## the reactant complex of the gas-phase protolysis MoF5 + HN(CH3)2 → Mo(N(CH3)2)F4 + HF, doublet
r²SCAN-D4//ωB97X-D3(BJ) results
remark: not checked against measurements
298 K enthalpy referenced to the isolated reactants: -152.6 kJ/mol

## product complex of the gas-phase protolysis Ir(EtCp)(CO)2 + CH3OH → Ir(CH3O)(CO)2 + EtCpH, singlet; EtCpH: 1-ethylcyclopentadiene
ωB97M-V//ωB97X-D3(BJ) results
remark: not checked against measurements
298 K enthalpy referenced to the isolated reactants: 56.6 kJ/mol

## reactant complex of the gas-phase protolysis Co(tmeda)Cl2 + H2O2 → Co(tmeda)(OOH)Cl + HCl, quartet; tmeda: tetramethylethylenediamine
PW6B95-D3(BJ)//ωB97X-D3(BJ) results
remark: not checked against measurements
298 K enthalpy referenced to the isolated reactants: -63.0 kJ/mol

## the reactant complex of the gas-phase oxidative addition RuCl2(CO)2 + N2H4 → Ru(NH2)2Cl2(CO)2, singlet
PW6B95-D3(BJ)//ωB97X-D3(BJ) results
remark: not checked against measurements
298 K enthalpy referenced to the isolated reactants: -160.8 kJ/mol

## the reactant complex of the gas-phase ligand exchange PtH(MeCp)(CH3)2 + AlH3 → PtH2(MeCp)(CH3) + AlH2(CH3), singlet
PBE0-D3(BJ)//ωB97X-D3(BJ) results
remark: not checked against measurements
298 K enthalpy referenced to the isolated reactants: -65.5 kJ/mol

## intermediate of the gas-phase reaction Ru(C2H5)Cp(CO)2 + C6H5OH → Ru(OC6H5)Cp(CO)2 + C2H6, singlet, in which the incoming O or N is bound to a CO's carbon; second reactant: a molecular model of a phenolic hydroxyl; surface modeled: an oxidised carbon mask, or a resist
PBE0-D3(BJ)//ωB97X-D3(BJ) results
remark: not checked against measurements
298 K enthalpy referenced to the isolated reactants: 65.6 kJ/mol

## reactant complex (RC) of the protolysis BCl₂OH(g) + H₂O(g) → BCl(OH)₂(g) + HCl(g), 2S+1 = 1
PBE0-D3(BJ)//ωB97X-D3(BJ) results
remark: not checked against measurements
298 K enthalpy referenced to the isolated reactants: -33.0 kJ/mol

## product complex of the gas-phase reaction Hf(N(CH3)2)3Cp + HOSiH2OSiH2OH → Hf(OSiH2OSiH2OH)(N(CH3)2)2Cp + HN(CH3)2, singlet; path: direct proton transfer from the second OH; second reactant: a molecular model of a pair of neighbouring silanols; surface modeled: silica
PBE0-D3(BJ)//ωB97X-D3(BJ) results
remark: not checked against measurements
298 K enthalpy referenced to the isolated reactants: -173.7 kJ/mol

## the reactant complex of the gas-phase abstraction In(CH3)3 + O → In(CH2)(CH3)2 + OH, triplet
r²SCAN-D4//ωB97X-D3(BJ) results
remark: not checked against measurements
298 K enthalpy referenced to the isolated reactants: -137.6 kJ/mol

## the product complex of the gas-phase protolysis MoF6 + CH3C(O)OH → Mo(CH3C(O)O)F5 + HF, singlet
ωB97M-V//ωB97X-D3(BJ) results
remark: not checked against measurements
298 K enthalpy referenced to the isolated reactants: 1.5 kJ/mol

## reactant complex of the gas-phase insertion MoCp2Cl2 + SiCl2 → Mo(SiCl3)Cp2Cl, 2S+1 = 1
PBE0-D3(BJ)//ωB97X-D3(BJ) results
remark: not checked against measurements
298 K enthalpy referenced to the isolated reactants: -93.0 kJ/mol

## an intermediate of the gas-phase silylation Ir(acac)(CO)2 + Si2Cl6 → Ir(SiCl3)(CO)2 + SiCl3OC(CH3)(CHC(CH3)(O)), singlet, whose only reacting bonds are the old Ir-O and the new Ir-Si, off the path; acac: acetylacetonate
r²SCAN-D4//ωB97X-D3(BJ) results
remark: not checked against measurements
298 K enthalpy referenced to the isolated reactants: -98.3 kJ/mol

## the reactant complex of the gas-phase protolysis In(CH3)Cl2 + HCl → InCl3 + CH4, singlet
r²SCAN-D4//ωB97X-D3(BJ) results
remark: not checked against measurements
298 K enthalpy referenced to the isolated reactants: -31.0 kJ/mol

## product complex of the vapor-phase ligand redistribution WO₂Cl₂ + AlH(CH₃)₂ → WH(O)₂Cl + Al(CH₃)₂Cl, 2S+1 = 1
r²SCAN-D4//ωB97X-D3(BJ) results
remark: not checked against measurements
298 K enthalpy referenced to the isolated reactants: -158.5 kJ/mol

## reactant complex of the gas-phase oxidative addition Rh(EtCp)(CO) + H2O → RhH(EtCp)(OH)(CO), 2S+1 = 1
PW6B95-D3(BJ)//ωB97X-D3(BJ) results
remark: not checked against measurements
298 K enthalpy referenced to the isolated reactants: -65.2 kJ/mol

## intermediate of the gas-phase oxidative addition Rh(EtCp) + H2S → RhH(EtCp)(SH), triplet electronic state, with both the bonds the reaction breaks and those it forms
PW6B95-D3(BJ)//ωB97X-D3(BJ) results
remark: not checked against measurements
298 K enthalpy referenced to the isolated reactants: -90.4 kJ/mol

## the reactant complex of the gas-phase ligand exchange Co(tmeda)Cl2 + SiH2I2 → Co(tmeda)ClI + SiH2ClI, quartet; tmeda: tetramethylethylenediamine
ωB97M-V//ωB97X-D3(BJ) results
remark: not checked against measurements
298 K enthalpy referenced to the isolated reactants: -27.2 kJ/mol

## the reactant complex of the gas-phase abstraction Sc(N(CH3)2)3 + OH → Sc(CH3NCH2)(N(CH3)2)2 + H2O, doublet
PW6B95-D3(BJ)//ωB97X-D3(BJ) results
remark: not checked against measurements
298 K enthalpy referenced to the isolated reactants: -317.5 kJ/mol

## product complex of the gas-phase reaction Hf(CH3O)(MeCp)2(CH3) + Si(NH2)4 → Hf(CH3O)(MeCp)(CH3)(NH2) + Si(NH2)3(cyclo[C(CH3)CHCHCHCH]), singlet; second reactant: a molecular model of an amino group; surface modeled: silicon nitride
ωB97M-V//ωB97X-D3(BJ) results
remark: not checked against measurements
298 K enthalpy referenced to the isolated reactants: 55.1 kJ/mol

## gas-phase Al(CH₃)₂Cl + NH₂ abstraction product complex before separation into Al(CH₂)(CH₃)Cl and NH₃, 2S+1 = 2
r²SCAN-D4//ωB97X-D3(BJ) results
remark: not checked against measurements
298 K enthalpy referenced to the isolated reactants: -147.1 kJ/mol

## product complex of the gas-phase ligand exchange Rh(Me-amd)(CO)2 + GeH4 → RhH(CO)2 + GeH3N(C(CH3)(NCH3))(CH3), singlet; Me-amd: N,N'-dimethylacetamidinate
ωB97M-V//ωB97X-D3(BJ) results
remark: not checked against measurements
298 K enthalpy referenced to the isolated reactants: -8.1 kJ/mol

## the product complex of the gas-phase ligand exchange SiH3N(CH3)2 + BBr3 → SiH2BrN(CH3)2 + BHBr2, singlet
PW6B95-D3(BJ)//ωB97X-D3(BJ) results
remark: not checked against measurements
298 K enthalpy referenced to the isolated reactants: -147.8 kJ/mol

## product adduct Sb(N(CH₃)₂)2(HCOO)···HN(CH₃)₂ of the gas-phase protolysis of Sb(N(CH₃)₂)3 by HCOOH, 2S+1 = 1
ωB97M-V//ωB97X-D3(BJ) results
remark: not checked against measurements
298 K enthalpy referenced to the isolated reactants: -84.4 kJ/mol

## W(CO)₅···HF precursor complex on the gas-phase oxidative-addition pathway to WHF(CO)₅, 2S+1 = 1
ωB97M-V//ωB97X-D3(BJ) results
remark: not checked against measurements
298 K enthalpy referenced to the isolated reactants: -45.0 kJ/mol

## precursor complex for gas-phase protolysis, WO₂Cl₂ + CH₃C(O)OH → WO₂(CH₃C(O)O)Cl + HCl, 2S+1 = 1
PBE0-D3(BJ)//ωB97X-D3(BJ) results
remark: not checked against measurements
298 K enthalpy referenced to the isolated reactants: -67.4 kJ/mol

## reactant complex of the gas-phase abstraction Rh(EtCp)(cod) + H → Rh(cyclo[C(CHCH3)CHCHCHCH])(cod) + H2, doublet; cod: 1,5-cyclooctadiene
ωB97M-V//ωB97X-D3(BJ) results
remark: not checked against measurements
298 K enthalpy referenced to the isolated reactants: -90.2 kJ/mol

## product complex of the gas-phase reaction Mo((CH3)3CN)2(N(CH3)2)2 + SiH3OH → Mo((CH3)3CN)2(N(CH3)2)(OSiH3) + HN(CH3)2, singlet; second reactant: a molecular model of a lone silanol, in its smallest model; surface modeled: silica
PBE0-D3(BJ)//ωB97X-D3(BJ) results
remark: not checked against measurements
298 K enthalpy referenced to the isolated reactants: -79.1 kJ/mol

## the reactant complex of the gas-phase protolysis W(CH3)6 + N2H4 → W(NH2NH)(CH3)5 + CH4, singlet
PBE0-D3(BJ)//ωB97X-D3(BJ) results
remark: not checked against measurements
298 K enthalpy referenced to the isolated reactants: -40.1 kJ/mol

## reactant complex of the gas-phase reaction Hf(CH3O)(MeCp)2(CH3) + HOSiH2OSiH2OH → Hf(OSiH2OSiH2OH)(CH3O)(MeCp)2 + CH4, singlet; path: direct proton transfer from the second OH; second reactant: a molecular model of a pair of neighbouring silanols; surface modeled: silica
PW6B95-D3(BJ)//ωB97X-D3(BJ) results
remark: not checked against measurements
298 K enthalpy referenced to the isolated reactants: -54.8 kJ/mol

## reactant complex of the gas-phase oxidative addition NbCp(CO)3 + CH3OH → NbH(CH3O)Cp(CO)3, 2S+1 = 1
PBE0-D3(BJ)//ωB97X-D3(BJ) results
remark: not checked against measurements
298 K enthalpy referenced to the isolated reactants: -93.7 kJ/mol

## complex formed between GaF₃ and SiCl₃ prior to the gas-phase abstraction yielding GaF₂ and SiCl₃F, 2S+1 = 2
ωB97M-V//ωB97X-D3(BJ) results
remark: not checked against measurements
298 K enthalpy referenced to the isolated reactants: -52.7 kJ/mol

## the reactant complex of the gas-phase insertion IrH(PF3)4 + SiH2 → Ir(SiH3)(PF3)4, singlet
ωB97M-V//ωB97X-D3(BJ) results
remark: not checked against measurements
298 K enthalpy referenced to the isolated reactants: -52.4 kJ/mol